| crystal | system | functional | remark | energy barrier from the adsorbed state [eV] | E$_{TS}$ − E$_{separated}$ reactants [eV] | energy barrier of the back reaction from the adsorbed products [eV] |
|---|---|---|---|---|---|---|
| (111) surface of silicon with one H atop every top-layer Si atom | etch step (*Si)SiH3 + HF(g) → *SiH + SiH3F(g) (HF breaking the last Si-Si back bond), 1.15 nm^2 surface supercell | RPBE//r2SCAN+rVV10 | r2SCAN+rVV10 missed its lab check on barriers | 1.56 | 1.59 | 2.53 |